With DFT-r2SCAN, we obtain for rhombohedral Hg4CdMg2S7 (R3m, rhombohedral) a lowest optical phonon at the zone centre (negative if imaginary) of 16.82 cm⁻¹.